According to r²SCAN, SSc₃ (Cmcm) has a compliances at 0 K (S11) of 7.31 1/TPa, a compliances at 0 K (S22) of 10.6 1/TPa, a compliances at 0 K (S33) of 9.44 1/TPa, a compliances at 0 K (S12) of -1.99 1/TPa, a compliances at 0 K (S13) of -2.21 1/TPa and a compliances at 0 K (S23) of -2.46 1/TPa. At the r²SCAN level, MgHf2O5 (Cmcm) shows a compliances at 0 K (S11) of 4.48 1/TPa, a compliances at 0 K (S22) of 4.73 1/TPa, a compliances at 0 K (S33) of 4.51 1/TPa, a compliances at 0 K (S12) of -1.84 1/TPa, a compliances at 0 K (S13) of -0.85 1/TPa and a compliances at 0 K (S23) of -0.97 1/TPa. According to r²SCAN, D011 Al₃Ni has a compliances at 0 K (S11) of 6.03 1/TPa, a compliances at 0 K (S22) of 5.37 1/TPa, a compliances at 0 K (S33) of 6.23 1/TPa, a compliances at 0 K (S12) of -1.44 1/TPa, a compliances at 0 K (S13) of -1.97 1/TPa and a compliances at 0 K (S23) of -1.30 1/TPa. According to r²SCAN, CSiV₃ (Cmcm) has a compliances at 0 K (S11) of 4.32 1/TPa, a compliances at 0 K (S22) of 5.37 1/TPa, a compliances at 0 K (S33) of 2.67 1/TPa, a compliances at 0 K (S12) of -2.40 1/TPa, a compliances at 0 K (S13) of -0.65 1/TPa and a compliances at 0 K (S23) of -0.88 1/TPa. According to r²SCAN, AlO₃Y (Pnma) has a compliances at 0 K (S11) of 4.14 1/TPa, a compliances at 0 K (S22) of 3.81 1/TPa, a compliances at 0 K (S33) of 3.31 1/TPa, a compliances at 0 K (S12) of -1.25 1/TPa, a compliances at 0 K (S13) of -0.90 1/TPa and a compliances at 0 K (S23) of -1.01 1/TPa. At the r²SCAN level, O₁₆Sn₇Ti (Immm) shows a compliances at 0 K (S11) of 2.77 1/TPa, a compliances at 0 K (S22) of 2.81 1/TPa, a compliances at 0 K (S33) of 3.06 1/TPa, a compliances at 0 K (S12) of 0.33 1/TPa, a compliances at 0 K (S13) of -1.07 1/TPa and a compliances at 0 K (S23) of -1.08 1/TPa. At the r²SCAN level, orthorhombic BiO₄Ta shows a compliances at 0 K (S11) of 5.95 1/TPa, a compliances at 0 K (S22) of 6.17 1/TPa, a compliances at 0 K (S33) of 8.31 1/TPa, a compliances at 0 K (S12) of -0.51 1/TPa, a compliances at 0 K (S13) of -2.61 1/TPa and a compliances at 0 K (S23) of -2.26 1/TPa. At the r²SCAN level, CrLaOS₂ (Pnma) shows a compliances at 0 K (S11) of 5.97 1/TPa, a compliances at 0 K (S22) of 6.34 1/TPa, a compliances at 0 K (S33) of 7.96 1/TPa, a compliances at 0 K (S12) of -1.15 1/TPa, a compliances at 0 K (S13) of -1.84 1/TPa and a compliances at 0 K (S23) of -1.87 1/TPa. According to r²SCAN, SnO2 (Pbcn) has a compliances at 0 K (S11) of 7.26 1/TPa, a compliances at 0 K (S22) of 5.24 1/TPa, a compliances at 0 K (S33) of 3.83 1/TPa, a compliances at 0 K (S12) of -3.02 1/TPa, a compliances at 0 K (S13) of -1.90 1/TPa and a compliances at 0 K (S23) of -0.61 1/TPa. According to r²SCAN+U, MgTi2O4 (I41/a) has a compliances at 0 K (S11 + S12) of 4.12 1/TPa, a compliances at 0 K (S13) of -2.30 1/TPa and a compliances at 0 K (S33) of 7.29 1/TPa. At the r²SCAN level, α-quartz O₂Si (P3₂21) shows a compliances at 0 K (S11 + S12) of 10.8 1/TPa, a compliances at 0 K (S13) of -1.27 1/TPa and a compliances at 0 K (S33) of 9.83 1/TPa. According to r²SCAN, CrB-type BNb (Cmcm) has a compliances at 0 K (S11) of 2.37 1/TPa, a compliances at 0 K (S22) of 2.06 1/TPa, a compliances at 0 K (S33) of 2.11 1/TPa, a compliances at 0 K (S12) of -0.47 1/TPa, a compliances at 0 K (S13) of -0.61 1/TPa and a compliances at 0 K (S23) of -0.31 1/TPa. According to r²SCAN, GeS₂ (I4̄2d) has a compliances at 0 K (S11 + S12) of 57.2 1/TPa, a compliances at 0 K (S13) of -31.2 1/TPa and a compliances at 0 K (S33) of 56.8 1/TPa. At the r²SCAN level, GeMgN₄Sr₃ (Pnna) shows a compliances at 0 K (S11) of 7.20 1/TPa, a compliances at 0 K (S22) of 5.93 1/TPa, a compliances at 0 K (S33) of 8.83 1/TPa, a compliances at 0 K (S12) of -1.39 1/TPa, a compliances at 0 K (S13) of -2.80 1/TPa and a compliances at 0 K (S23) of -0.31 1/TPa. At the r²SCAN level, Sb₄Zr₅ (P6₃/mcm) shows a compliances at 0 K (S11 + S12) of 4.39 1/TPa, a compliances at 0 K (S13) of -1.44 1/TPa and a compliances at 0 K (S33) of 5.98 1/TPa. At the r²SCAN level, Ba₃Nb₂O₇ (I4/mmm) shows a compliances at 0 K (S11 + S12) of 3.48 1/TPa, a compliances at 0 K (S13) of -1.24 1/TPa and a compliances at 0 K (S33) of 5.31 1/TPa. At the r²SCAN+rVV10 level, CdIn2SnAs4 (I-42m) shows a compliances at 0 K (S11 + S12) of 13.7 1/TPa, a compliances at 0 K (S13) of -8.02 1/TPa and a compliances at 0 K (S33) of 21.9 1/TPa. At the r²SCAN level, CoIn₅La (P4/mmm) shows a compliances at 0 K (S11 + S12) of 8.20 1/TPa, a compliances at 0 K (S13) of -2.59 1/TPa and a compliances at 0 K (S33) of 10.0 1/TPa. According to r²SCAN+rVV10, Cd₂Se₃Zn (Imm2) has a compliances at 0 K (S11) of 19.4 1/TPa, a compliances at 0 K (S22) of 18.8 1/TPa, a compliances at 0 K (S33) of 32.4 1/TPa, a compliances at 0 K (S12) of 0.49 1/TPa, a compliances at 0 K (S13) of -13.5 1/TPa and a compliances at 0 K (S23) of -13.6 1/TPa. According to r²SCAN, GeLa (Cmcm) has a compliances at 0 K (S11) of 14.0 1/TPa, a compliances at 0 K (S22) of 21.3 1/TPa, a compliances at 0 K (S33) of 10.9 1/TPa, a compliances at 0 K (S12) of -8.19 1/TPa, a compliances at 0 K (S13) of -2.54 1/TPa and a compliances at 0 K (S23) of -4.41 1/TPa. According to r²SCAN, B₂BaHfO₆ (R3̄c) has a compliances at 0 K (S11 + S12) of 4.70 1/TPa, a compliances at 0 K (S13) of -3.55 1/TPa and a compliances at 0 K (S33) of 16.5 1/TPa. According to r²SCAN, Ge3Si (P-4m2) has a compliances at 0 K (S11 + S12) of 6.63 1/TPa, a compliances at 0 K (S13) of -2.30 1/TPa and a compliances at 0 K (S33) of 8.99 1/TPa. At the r²SCAN level, B27 SiTi shows a compliances at 0 K (S11) of 5.78 1/TPa, a compliances at 0 K (S22) of 4.55 1/TPa, a compliances at 0 K (S33) of 3.57 1/TPa, a compliances at 0 K (S12) of -2.02 1/TPa, a compliances at 0 K (S13) of -1.00 1/TPa and a compliances at 0 K (S23) of -0.60 1/TPa. At the r²SCAN level, Zn3WN4 (Pmn21) shows a compliances at 0 K (S11) of 5.46 1/TPa, a compliances at 0 K (S22) of 5.53 1/TPa, a compliances at 0 K (S33) of 4.66 1/TPa, a compliances at 0 K (S12) of -2.08 1/TPa, a compliances at 0 K (S13) of -1.29 1/TPa and a compliances at 0 K (S23) of -1.28 1/TPa. According to r²SCAN+U, orthorhombic O₃TiY has a compliances at 0 K (S11) of 5.73 1/TPa, a compliances at 0 K (S22) of 6.09 1/TPa, a compliances at 0 K (S33) of 4.87 1/TPa, a compliances at 0 K (S12) of -2.74 1/TPa, a compliances at 0 K (S13) of -2.06 1/TPa and a compliances at 0 K (S23) of -0.76 1/TPa. According to r²SCAN, C₂GaTi₃ MAX phase has a compliances at 0 K (S11 + S12) of 2.36 1/TPa, a compliances at 0 K (S13) of -0.55 1/TPa and a compliances at 0 K (S33) of 3.48 1/TPa. According to r²SCAN, Al₇GaO₁₂ (R3̄) has a compliances at 0 K (S11 + S12) of 1.73 1/TPa, a compliances at 0 K (S13) of -0.43 1/TPa and a compliances at 0 K (S33) of 2.32 1/TPa. At the r²SCAN level, Ca₂O₁₆Zr₇ (R3̄) shows a compliances at 0 K (S11 + S12) of 3.11 1/TPa, a compliances at 0 K (S13) of -1.26 1/TPa and a compliances at 0 K (S33) of 4.37 1/TPa. According to r²SCAN, θ-NTa has a compliances at 0 K (S11 + S12) of 1.21 1/TPa, a compliances at 0 K (S13) of -0.21 1/TPa and a compliances at 0 K (S33) of 1.25 1/TPa. According to r²SCAN, 3R-AgInO₂ has a compliances at 0 K (S11 + S12) of 4.82 1/TPa, a compliances at 0 K (S13) of -1.28 1/TPa and a compliances at 0 K (S33) of 3.85 1/TPa. At the r²SCAN level, Si₄Ti₅ (Pnma) shows a compliances at 0 K (S11) of 3.70 1/TPa, a compliances at 0 K (S22) of 4.09 1/TPa, a compliances at 0 K (S33) of 4.13 1/TPa, a compliances at 0 K (S12) of -0.72 1/TPa, a compliances at 0 K (S13) of -0.77 1/TPa and a compliances at 0 K (S23) of -1.06 1/TPa. According to r²SCAN, MAX-phase InNZr₂ has a compliances at 0 K (S11 + S12) of 4.04 1/TPa, a compliances at 0 K (S13) of -1.62 1/TPa and a compliances at 0 K (S33) of 5.59 1/TPa.